DFT results

Sn2Ni3PdSi2 in Pm, no. 6 by PBEsol → minimum distance from Si to its nearest neighbors 2.255 angstrom, maximum first-shell Si–neighbour separation r_max 2.485 angstrom
PtTiZr2Si4 in Pm, no. 6 by r2SCAN → minimum distance from Si to its nearest neighbors 2.433 angstrom, maximum first-shell Si–neighbour separation r_max 2.951 angstrom
TiSc2SiO7 in Cm, no. 8 by PBEsol → minimum distance from Si to its nearest neighbors 1.629 angstrom, maximum first-shell Si–neighbour separation r_max 1.668 angstrom
V3WSi2Ge2 in Pm, no. 6 by r2SCAN → minimum distance from Si to its nearest neighbors 2.502 angstrom, maximum first-shell Si–neighbour separation r_max 3.064 angstrom